DFT results

* amorphous SiO2 surface with 4.1 fluorine atoms per square nanometer, etch step (*O)3SiF + HF(g) + NH3(g) → (*O)2SiF2 + *OH + NH3(g) (HF breaking the Si-O back bond, with NH3 as the proton's relay), at the Si that starts bonded to F at 1.56, O at 1.61, O at 1.62 and O at 1.64 Å, whose 1.64 Å bond breaks, 1.45 nm² cell: rev-vdW-DF2//r2SCAN+rVV10 (remark: r2SCAN+rVV10 missed its lab check on barriers; one patch of a glass that a learned potential made; one site of one small amorphous model; the surface is metastable, as it has a lower form) activation barrier relative to the adsorbed reactants 0.41 eV, ΔETS vs. isolated reactants -0.86 eV, reverse barrier from the adsorbed products 1.15 eV, overall activation energy (maximum energy rise from any state to any later state, desorption included) 0.83 eV
* Ge(111) with one H bonded to every outermost Ge atom, etch step (*Ge)3Ge(OCH3) + HCl(g) → (*Ge)2GeCl(OCH3) + *GeH (HCl breaking the Ge-Ge back bond), 1.25 nm² cell: rev-vdW-DF2//r2SCAN+rVV10 (remark: r2SCAN+rVV10 missed its lab check on barriers) activation barrier relative to the adsorbed state 1.82 eV, ΔETS (relative to the separated reactants) 1.39 eV, energy barrier for the back reaction 1.17 eV
* amorphous La2Hf2O7, reaction Hf-O + H2 → Hf-H + H-O of one molecule with one Hf-O bond, at the bond with the lowest transition state found: rev-vdW-DF2 on r2SCAN+rVV10 geometries (remark: barely checked against measurements; a learned potential made the glass; probably about 0.2 eV too low, to judge by coupled cluster on molecules; the search is unsure in glasses with a metal; the molecule may have easier ways to react) barrier height from the molecule's lowest-energy configuration adjacent to the bond 0.10 eV
* β-Si3N4(0001) with 6.0 Si-H and 6.0 NH per nm², etch step (*N)2(*NH)SiH + HF(g) → (*N)2SiHF···*NH2 (HF adding across the Si-N back bond (to *NH)), 1.50 nm² cell: r2SCAN+rVV10 (remark: this method missed its lab check on barriers) activation barrier relative to the adsorbed reactants 1.10 eV, ΔETS vs. isolated reactants 0.57 eV, energy barrier for the reverse reaction 0.59 eV
* otherwise H-covered 3C-SiC(001)-2×1, reaction SiCl2(g) + CH3* → CH2(SiHCl2)* (insertion in a surface bond) at a surface Si atom, a neighbouring Si bears H, 1.52 nm² cell: RPBE//r2SCAN+rVV10 (remark: not checked against measurements) activation barrier relative to the adsorbed state 1.83 eV, energy of the transition state above the separated reactants 2.08 eV, activation energy for the back reaction 3.06 eV, overall energy barrier (largest rise from any state to a later one) 2.08 eV
* bare (-111) surface of monoclinic HfO2, reaction TiCl4 → TiCl3* + Cl* (dissociative adsorption), 1.31 nm² cell: RPBE//r2SCAN+rVV10 (remark: r2SCAN+rVV10 missed its lab check on barriers) energy barrier relative to the adsorbed reactants 0.52 eV, ΔETS (vs. separated reactants) -0.43 eV, backward energy barrier 0.20 eV
* otherwise clean InSb(110), reaction PH3(g) + CH3* → PH2* + CH4(g) (exchange with a surface group; the molecule's H atom bonds to the surface group's C atom, and the rest of the molecule stays on the surface) at a surface In atom, a neighbouring Sb bears H, 1.80 nm² cell: ωB97M-V//r2SCAN+rVV10 (remark: not checked against measurements) activation barrier relative to the adsorbed state 1.40 eV, energy of the transition state above the separated reactants 0.70 eV, reverse barrier from the adsorbed products 1.56 eV
* hydroxylated rutile SnO2(110), with 4.7 terminal OH and 4.7 bridging OH per nm², reaction O-H* + Ti(NMe2)4 → O-Ti(NMe2)3* + HNMe2 (first ligand exchange), 1.29 nm² cell: r2SCAN+rVV10 (remark: this method missed its lab check on barriers; no saddle was found; sensitive to the slab's thickness; the barrier from the intact adsorbed state is unknown) reaction barrier referenced to the starting point of the path 0.00 eV
* amorphous InGaZnO4 with 6.9 OH per nm², reaction O-H* + Si2Cl6 → O-Si(SiCl3)Cl2* + HCl (first ligand exchange; SiCl3 = trichlorosilyl), 1.16 nm² cell: r2SCAN+rVV10 (remark: this method missed its lab check on barriers; a barrierless path may exist; a higher saddle may lie on the way; a lower path may exist; a more strongly bound state lies off this path; one patch of a glass that a learned potential made) activation barrier relative to the adsorbed state 0.81 eV, overall activation energy, largest rise from any state to a later one, with desorption included 0.81 eV
* bare bixbyite In2O3(111), etch step *InF2 + HF(g) → *InF2-F + H (on 1 O), where F is shared with In and In (HF splitting its H-F bond; once the site has reacted with 2 HF), 1.78 nm² cell: rev-vdW-DF2//r2SCAN+rVV10 (remark: not checked against measurements; a lower path may exist) activation barrier relative to the adsorbed reactants 1.46 eV, ΔETS vs. isolated reactants 0.42 eV, energy barrier for the reverse reaction 0.45 eV
* hydroxylated anatase TiO2(001), with 4.7 terminal OH per nm², reaction O-H* + GaMe3 → O-GaMe2* + CH4 (first ligand exchange), 1.28 nm² cell: rev-vdW-DF2//r2SCAN+rVV10 (remark: r2SCAN+rVV10 missed its lab check on barriers) activation barrier relative to the adsorbed state 0.45 eV, energy of the transition state above the separated reactants -0.28 eV, reverse barrier from the adsorbed products 1.35 eV
* bare SrO-terminated tetragonal SrTiO3(001), etch step SOCl2(g) → Cl (on 4 Sr) + SOCl (on 1 O and 3 Sr), with the surface's Ti-O, Sr-O, Sr-O and Sr-O parted (SOCl2 breaking its S-Cl bond), 1.21 nm² cell: ωB97M-V//r2SCAN+rVV10 (remark: not checked against measurements; a higher saddle may lie on the way; a lower path may exist; the path starts from an adduct; the saddle covers only a later part of the step; the saddle may be that of another motion) activation energy referenced to the starting configuration of the path 0.10 eV, ΔETS (relative to the separated reactants) -4.15 eV, overall barrier (largest rise from any state to a later one) 0.10 eV
* a-Al2SiO5, reaction Al-O + HCl → Al-Cl + H-O of one molecule with one Al-O bond, at the bond with the lowest transition state found: rev-vdW-DF2 on r2SCAN+rVV10 geometries (remark: barely checked against measurements; a learned potential made the glass; probably about 0.2 eV too low, to judge by coupled cluster on molecules; the search is unsure in glasses with a metal; the molecule may have easier ways to react) barrier height from the molecule's lowest-energy configuration adjacent to the bond 0.37 eV
* bare (100) surface of Si0.5Ge0.5, p(2×2) reconstructed with tilted dimers, etch step NF3(g) → F (on 1 Si) + NF2 (on 1 Ge) (NF3 breaking its N-F bond), 1.22 nm² cell: rev-vdW-DF2//r2SCAN+rVV10 (remark: not checked against measurements; one random arrangement of the alloy) activation barrier relative to the adsorbed reactants 0.08 eV, ΔETS vs. isolated reactants -0.10 eV, energy barrier for the reverse reaction 3.63 eV, overall energy barrier (largest rise from any state to a later one) 0.08 eV
* hydrogen-passivated Si(100)-2×1 surface with one hydrogen atom on each dimer atom, etch step (*Si)2(*SiH)Si• + BCl3(g) → (*Si)2(*SiH)SiCl + BCl2(g) (the dangling bond taking Cl from BCl3), 1.18 nm² cell: HSE06-D3(BJ)//r2SCAN+rVV10 with a ωB97M-V cluster correction (remark: r2SCAN+rVV10 missed its lab check on barriers; semilocal DFT tends to lower or remove radicals' barriers) activation barrier relative to the adsorbed reactants 1.21 eV, ΔETS vs. isolated reactants 0.76 eV, reverse barrier from the adsorbed products 0.13 eV, overall activation energy (maximum energy rise from any state to any later state, desorption included) 1.32 eV
* AlN(10-10), with one NH2 on each top Al and one H on each top N, reaction N-H* + AlH3(NMe3) → N-AlH2(NMe3)* + H2 (first ligand exchange), 0.93 nm² cell: rev-vdW-DF2//r2SCAN+rVV10 (remark: r2SCAN+rVV10 missed its lab check on barriers; a higher saddle may lie on the way; a lower path may exist) energy barrier relative to the adsorbed reactants 1.00 eV, ΔETS (vs. separated reactants) 0.11 eV
* hydroxylated β-Ga2O3(010), with 5.8 terminal OH and 5.8 bridging OH per nm², reaction O-SnCl3* + H2O → O-SnCl2(OH)* + HCl (co-reactant's ligand exchange; following O-H* + SnCl4 → O-SnCl3* + HCl; the grafted Sn is bonded to one O and two OH of the surface), 1.37 nm² cell: HSE06-D3(BJ)//r2SCAN+rVV10 (remark: r2SCAN+rVV10 missed its lab check on barriers; a higher saddle may lie on the way; the barrier may be largely the molecule's release from another site; the products lie above the transition state; the saddle covers only part of the step) activation barrier relative to the adsorbed state 1.12 eV, energy of the transition state above the separated reactants 0.34 eV, overall activation energy, largest rise from any state to a later one, with desorption included 1.42 eV
* otherwise H-passivated Ge(001)-2×1 surface, reaction Cl* + H* → HCl(g) (recombinative desorption) at facing atoms of two dimer rows (Ge-Cl and Sn-H), 2.56 nm² cell: r2SCAN+rVV10 (remark: this method missed its lab check on barriers) ΔE‡ 1.94 eV, reverse barrier from the adsorbed products 0.09 eV, overall activation energy, largest rise from any state to a later one, with desorption included 2.06 eV
* otherwise clean InP(111)A 2×2 surface, reaction Cl* + H* → HCl(g) (recombinative desorption) at two bonded surface atoms (In-Cl and P-H), 1.80 nm² cell: RPBE//r2SCAN+rVV10 (remark: r2SCAN+rVV10 missed its lab check on barriers) ΔE‡ 1.16 eV, reverse barrier from the adsorbed products 0.19 eV, overall activation energy, largest rise from any state to a later one, with desorption included 1.16 eV
* a-La2O3, reaction La-O + H2O → La-OH + H-O of one molecule with one La-O bond, at one 2.45 Å bond picked for a low transition state, with the attacked La bonded to 6 O, and the leaving O to 4 La at angles of 91°, 102° and 152° to the bond: r2SCAN on r2SCAN+rVV10 geometries (remark: barely checked against measurements; a learned potential made the glass; other bonds change too; probably about 0.2 eV too low, to judge by coupled cluster on molecules; the search is unsure in glasses with a metal; next to no barrier is left with zero-point energy; the attacked bond doesn't fully break) barrier height from the molecule's lowest-energy configuration adjacent to the bond 0.04 eV
* amorphous Ta2O5 surface with an OH density of 4.7 nm⁻², reaction O-Zr(NMe2)3* + H2O → O-Zr(NMe2)2(OH)* + HNMe2 (co-reactant's ligand exchange; following O-H* + Zr(NMe2)4 → O-Zr(NMe2)3* + HNMe2; the grafted Zr is bonded to two O and one OH of the surface), 1.27 nm² cell: HSE06-D3(BJ)//r2SCAN+rVV10 (remark: r2SCAN+rVV10 missed its lab check on barriers; a higher saddle may lie on the way; one patch of a glass that a learned potential made; the reference surface relaxed to a lower form; the starting fragment isn't quite the equation's) activation barrier relative to the adsorbed state 0.88 eV, energy of the transition state above the separated reactants 0.10 eV
* a-Hf2Si2O5N2, reaction Si-O + NH3 → Si-NH2 + H-O of one molecule with one Si-O bond, at one 1.61 Å bond picked for a low product, with the attacked Si bonded to 3 O and 1 N, and the leaving O to 1 Si and 1 Hf at an angle of 97° to the bond: r2SCAN+rVV10 (remark: barely checked against measurements; a learned potential made the glass; other bonds change too; probably about 0.2 eV too low, to judge by coupled cluster on molecules; the search is unsure in glasses with a metal; the highest of 2 saddles; includes the molecule's move from another atom, where it may react more easily) barrier height from the molecule's lowest-energy configuration adjacent to the bond 1.39 eV
* otherwise clean GaN(10-10), reaction GaCl3(g) + NH2* → NH(GaCl2)* + HCl(g) (exchange with a surface group; the two bonds swap partners) at a surface Ga atom, a neighbouring N bears H, 1.32 nm² cell: HSE06-D3(BJ)//r2SCAN+rVV10 (remark: not checked against measurements; the saddle covers only part of the step) activation barrier relative to the adsorbed state 1.80 eV, energy of the transition state above the separated reactants -1.22 eV
* clean InAs (111)B substrate with the (2×2) surface structure, reaction HCl(g) → Cl* + H* (dissociative adsorption) at two atoms of one trimer (bare As and bare As), 1.92 nm² cell: HSE06-D3(BJ)//r2SCAN+rVV10 (remark: r2SCAN+rVV10 missed its lab check on barriers; a lower path may exist) activation barrier relative to the adsorbed state 1.37 eV, energy of the transition state above the separated reactants 1.01 eV, activation energy for the back reaction 0.07 eV